DFT results

Compound & Symmetry & Functional & Remark & Result \\
\hline
NaYO2 & R-3m & G0W0 from r2SCAN & - & least direct gap by G0W0 from r2SCAN 6.89 eV; excess of the least direct gap over the band gap by G0W0 from r2SCAN 0.03 eV \\
tetragonal BiOI & P4/nmm & vdW-DF3-opt2 & - & net moment 0.00 μB per atom \\
F₆InSc & R3̄ & r2SCAN, without spin-orbit coupling & - & mean electron mass 0.72 electron masses \\
Ti4Sn3C2 & P-6m2 & r²SCAN & - & calculated band gap 0.00 eV \\
C: diamond with 1 Si added and 2 C removed, structure 154912 & - & our DFT code (PBEsol) & - & energy from the start -4.62 eV \\
AgPb7I16 & C2/m & rev-vdW-DF2 & - & calculated band gap 0.00 eV \\
cation-first junction between AlSb and underlying Ga₃InSb₄ held at +0% strain & - & our DFT code (r2SCAN) & positive if it keeps its carrier in the second material & valence band offset 0.337 eV; conduction band offset 0.881 eV \\
Rh on Ru(0001) & - & VASP (RPBE) & - & d-band centre -1.90 eV; lowest exchange energy with the second layer 0.35 eV; height of OH above the scaling line 0.01 eV; overpotential of oxygen reduction 1.16 V; overpotential of hydrogen evolution 0.10 V \\